With DFT-LDA, we obtain for orthorhombic Zr2AlSi2(100) surface (Immm) (film thickness 5.8 Å) a workfunction of 4.49 eV.
With N12, we obtain for rhombohedral Mg4Cu2Zn(0001) surface (R-3m) (film thickness 21.1 Å) a workfunction of 3.06 eV.
With r²SCAN, we obtain for neutral Cl on the Os site in a sheet of OsO2Cl2 (20-atom simulation cell) a workfunction of 7.28 eV.
With r²SCAN, we obtain for the (001) surface of NbAu2 (Cmcm) (4.8 Å film) a workfunction of 4.66 eV.